Calculated properties

We ran PBEsol on orthorhombic ordered Ga1.5Al0.5PN (Pmm2, no. 25) and found that its Hill shear modulus is 64.71 GPa, its Young's modulus (Voigt–Reuss–Hill average) is 164.5 GPa, its highest Γ-point phonon frequency of the simulation cell is 581.9 cm⁻¹, its formation energy referenced to the Pmm2 phases of Ga3AlN4 and Ga3AlP4 is 243.4 meV/atom, its Hill-averaged Poisson ratio is 0.271 and its hardness (Vickers, empirical estimate) is 9.771 GPa.
We ran PBEsol on tetragonal NaZn2AlS4 (I-42m, no. 121) and found that its Hill shear modulus is 20.64 GPa, its Young's modulus (Voigt–Reuss–Hill average) is 55.77 GPa, its stiffness matrix element C11 is 86.31 GPa, its stiffness matrix element C12 is 52.02 GPa and its stiffness matrix element C13 is 54.37 GPa.
When tetragonal Co2NbSi2 (I4/mmm, no. 139) is calculated with PET-OMat-S (machine-learned potential), the Hill shear modulus is 97.29 GPa, the Young's modulus (Voigt–Reuss–Hill average) is 251.0 GPa, the stiffness matrix element C11 is 315.9 GPa, the stiffness matrix element C12 is 142.5 GPa, the stiffness matrix element C13 is 136.1 GPa and the stiffness matrix element C33 is 333.2 GPa.
When rhombohedral Cd3BeSeTe3 (R3m, no. 160) is calculated with PET-OMAD-S (machine-learned potential), the Hill shear modulus is 16.32 GPa, the Young's modulus (Voigt–Reuss–Hill average) is 43.74 GPa, the stiffness matrix element C11 is 66.28 GPa, the stiffness matrix element C12 is 31.17 GPa, the stiffness matrix element C13 is 32.79 GPa and the stiffness matrix element C33 is 88.35 GPa.